Calculations on an O atom (bonded to N of the surface) of reacted O3 (split into OH (with H from the slab, on Si), O (on Si) and O (on N)) on β-Si3N4(0001) with 6.0 Si-H and 6.0 NH per nm² (surface coverage 0.67 nm⁻²) with r2SCAN on r2SCAN+rVV10 geometries (remark: other products may be lower) yield a Bader charge on O in the ground state of -0.33 e.
With r2SCAN, we obtain for the V<sub>O</sub>–Al<sub>Y</sub> complex in cubic yttrium oxide (charge 0, on the Y site with 6 O at 2.25 to 2.33 Å, atom: O with 1 Al at 1.84 Å and 3 Y at 2.31 to 2.42 Å, 1.8 Å from the defect) a ground-state Bader charge of O of -1.59 e and a Bader charge difference Δq of O (defective minus pristine crystal) of -0.12 e.